DFT results

Crystal & Symmetry & Method & Result \\
\hline
Mg2Rh3Zn & Cmmm & r2SCAN meta-GGA & first-neighbor distance r(Rh–Zn) 2.59 Å; first-neighbor distance r(Mg–Rh) 2.64 Å \\
Rb$_{2}$NaHfOF$_{5}$ & I4mm & r2SCAN meta-GGA & first-neighbor distance r(Hf–O) 1.86 Å; first-neighbor distance r(Hf–F) 2.05 Å; first-neighbor distance r(Na–F) 2.28 Å; first-neighbor distance r(Rb–F) 3.01 Å \\
C5H9ErN2O8 & C2221, orthorhombic & r²SCAN+rVV10 & first-neighbor distance r(N–H) 1.02 Å; first-neighbor distance r(H–C) 1.09 Å; first-neighbor distance r(C–O) 1.25 Å; first-neighbor distance r(Er–O) 2.25 Å \\
KCu$_{2}$CrCl$_{8}$ & P-1 & r²SCAN+U+rVV10 & first-neighbor distance r(Cu–Cl) 2.28 Å; first-neighbor distance r(Cr–Cl) 2.34 Å; first-neighbor distance r(K–Cl) 3.22 Å \\
Y2Ru5SnB2 & P4/mbm & r2SCAN meta-GGA & first-neighbor distance r(Ru–B) 2.23 Å; first-neighbor distance r(Ru–Sn) 2.76 Å; first-neighbor distance r(Y–B) 2.78 Å \\
Ca$_{2}$NbN$_{3}$ & Cmc2$_{1}$ & r2SCAN meta-GGA & first-neighbor distance r(Nb–N) 1.92 Å; first-neighbor distance r(Ca–N) 2.37 Å \\
CaAl2P2 & P63/mmc & r2SCAN meta-GGA & first-neighbor distance r(Al–P) 2.43 Å; first-neighbor distance r(Ca–P) 2.92 Å \\
Zr2At3Cl3 & Amm2 & r²SCAN+rVV10 & first-neighbor distance r(Zr–Cl) 2.56 Å; first-neighbor distance r(Zr–At) 2.96 Å \\
C$_{13}$H$_{14}$ClN$_{3}$O$_{3}$ & P-1 & r²SCAN+rVV10 & first-neighbor distance r(C–Cl) 1.74 Å \\
CrMnSi$_{2}$ & P2$_{1}$ & r2SCAN meta-GGA & first-neighbor distance r(Mn–Si) 2.31 Å; first-neighbor distance r(Cr–Si) 2.32 Å \\
Fr$_{2}$EuInI$_{6}$ & Fm-3m & r²SCAN+rVV10 & first-neighbor distance r(In–I) 3.09 Å; first-neighbor distance r(Eu–I) 3.12 Å; first-neighbor distance r(Fr–I) 4.39 Å \\
SrZn$_{4}$ & I4/mmm & r2SCAN meta-GGA & nearest-neighbour spacing d(Zn–Zn) 2.56 Å; first-neighbor distance r(Sr–Zn) 3.35 Å \\